Simulation summary

According to HSE06 hybrid DFT, filled beta-Mn-type Mo3NNi2 (remark: doubtful: the average over energy may be far from the value at the Fermi level itself, and can even change the other way) has a mean density of states in a window of roughly ±0.4 eV centred on E_F of 0.410 states/eV per atom.
According to HSE06 hybrid DFT, Mn_{W} in tetragonal BaO4W (1 in 4) (remark: doubtful) has a calculated largest energy gap near the Fermi level of 2.080 eV.